Calculated properties

gas-phase reaction TiCp(OMe)3 → Ti(OMe)3 + Cp
functional: PBE0-D3(BJ)
closest Ti···C distance to the leaving ligand in the undissociated reactant: 2.373 Å
d_max(Ti-C) to the leaving ligand in the reactant: 2.395 Å
total Wiberg-Mayer bond index to the leaving ligand: 1.08
Σq_Bader over the atoms of the leaving ligand, reactant state: -0.45 e
electronic dissociation energy with fragments kept at their geometries in the reactant: 425 kJ/mol